Crystal, Symmetry, Case, Theory, Remark, Result
Al (aluminum), -, "film with its surfaces parallel to the (111) planes, about 12 Å thick, with copper in place of the outermost aluminum", PBE+D3, -, WF 4.61 eV
tetragonal ordered Ge0.5Si2.5N4, "I-4, No. 82", "neutral point defect V_Si (site 2 of 2), 28-atom simulation cell, with respect to the elemental phases", GGA-PBE, -, defect formation energy 9.67 eV
wurtzite cadmium telluride, -, "point defect Ga_Cd, 5.56% Ga substitution", r²SCAN, doubtful, M_tot per cell 0.499 Bohr magnetons; largest local magnetic moment (spin contribution) 0.122 Bohr magnetons
zincite (zinc oxide), -, "neutral point defect V_Zn, cell size N_atoms = 36", GGA-PBEsol, -, "avg. 1NN radial relaxation around the defect (+ outward, − inward) 0.198 angstrom; maximum host-atom displacement 0.282 angstrom"
triclinic ZrGe2Si3O12, "P1, No. 1", -, r2SCAN+D3(BJ)-ATM, doubtful, harmonic average of the effective mass of holes over crystal directions 7.221 m0
Hf2CN, Pmmn, "(010) surface, 9.2 Å film", r²SCAN, -, density of states within about 0.2 eV of the Fermi energy 0.111 states/eV per atom
FeNiB, -, "(010) film, about 8 Å thick ({100} on the underlying tetragonal axes), with Pd for the outermost Fe", r²SCAN, doubtful, WF 4.38 eV
GeSc2Se2Te2, Imm2, "(100) surface, 5.7 Å film", HSE03, -, E_vac − E_CBM 3.82 eV
trigonal Sn5SiGe6, "P31m, No. 157", -, PET-OMAD-S (machine-learned potential), -, longitudinal sound velocity v_l (polycrystalline) 4.021 km s⁻¹; aggregate shear-wave velocity V_S 2.203 km s⁻¹; Debye temperature Θ_D from the average sound velocity 243.4 K
ZnCd2Hg3S3Te3, Cm, "(010) surface, 6.5 Å film", HSE, -, calculated smallest direct gap 1.797 eV
monoclinic HfZr2SnS8, "C2/m, No. 12", "neutral point defect V_Zr, 24-atom simulation cell, with respect to the elemental phases", GGA-PBE, -, defect formation energy 6.39 eV
cubic LiRhAl2, "Fm-3m, No. 225", "neutral point defect Al_Rh, cell size N_atoms = 32", GGA-PBE, -, density of states within about 0.4 eV of the Fermi energy 0.311 states/eV per atom